Calculations on the 193Ir Mössbauer spectrum of Co6RhIr (P-6m2) with r2SCAN yield an isomeric shift of iridium referred to Ir metal of 0.79 mm/s.
With r2SCAN, we obtain for the 193Ir Mössbauer spectrum of Ca3IrSi3 (Cmcm) an isomeric shift of iridium referred to Ir metal of 0.37 mm/s.
Calculations on recoil-free γ-ray resonance absorption by iridium-193 in monoclinic Nb2IrSi2 (C2/m) with r2SCAN yield an isomeric shift of iridium referred to Ir metal of 0.23 mm/s.
With r2SCAN, we obtain for the 193Ir Mössbauer spectrum of CaIr2Zn9 (I41/amd) an isomeric shift of iridium referred to Ir metal of 0.10 mm/s.
Calculations on the 193Ir Mössbauer spectrum of MgIrGe (Pnma) with r2SCAN yield an isomeric shift of iridium referred to Ir metal of -0.11 mm/s.
With r2SCAN, we obtain for recoil-free γ-ray resonance absorption by iridium-193 in tetragonal Ti5IrPt4 (P4/mmm) an isomeric shift of iridium referred to Ir metal of 1.47 mm/s.
Calculations on recoil-free γ-ray resonance absorption by iridium-193 in orthorhombic HfIrAl (Cmcm) with r2SCAN yield an isomeric shift of iridium referred to Ir metal of 1.45 mm/s.
With r2SCAN, we obtain for recoil-free γ-ray resonance absorption by iridium-193 in monoclinic Ca8Ir2Ga (C2/m) an isomeric shift of iridium referred to Ir metal of 2.26 mm/s.
With r2SCAN, we obtain for recoil-free γ-ray resonance absorption by iridium-193 in tetragonal La2Ni3IrGa4 (P-4m2) an isomeric shift of iridium referred to Ir metal of 0.46 mm/s.
With r2SCAN+rVV10, we obtain for recoil-free γ-ray resonance absorption by iridium-193 in tetragonal Cs3IrBr7 (P4/mbm) an isomeric shift of iridium referred to Ir metal of -1.18 mm/s.
With r2SCAN, we obtain for recoil-free γ-ray resonance absorption by iridium-193 in tetragonal LaCoIrP2 (I-4m2) an isomeric shift of iridium referred to Ir metal of 0.18 mm/s.
With r2SCAN, we obtain for recoil-free γ-ray resonance absorption by iridium-193 in orthorhombic Sr2CaIr (Pnma) an isomeric shift of iridium referred to Ir metal of 2.14 mm/s.